Simulation summary

YAl3O6 (Pc, #7)
functional: DFT-r2SCAN
G-modulus: 71.3 GPa
E: 187 GPa

TiTaMn2 (Fm-3m)
functional: DFT-PBEsol
G-modulus: 96 GPa
E: 252 GPa

WFe7C (I-4m2, #119)
functional: DFT-r2SCAN
G-modulus: 88 GPa
E: 229 GPa

NbMnP (Pnma)
functional: DFT-r2SCAN
G-modulus: 119 GPa
E: 294 GPa